Calculated properties

formula, system, functional, remark, min. Cu-Cu bond distance [angstrom], upper end of the Cu–Cu bond-length range [angstrom], Cu–S(ads) bond length [angstrom]
bare Cu(111), "surface Cu atom (bonded to 9 Cu, and to S of the adsorbate; 0.1 Å above the adsorbate-free surface's top heavy atom; one of 2 alike) beside intact adsorbed Me2S2, coverage 1.14 per nm²", r2SCAN+rVV10, "at best metastable, as a reacted form is lower", 2.50, 2.61, 2.31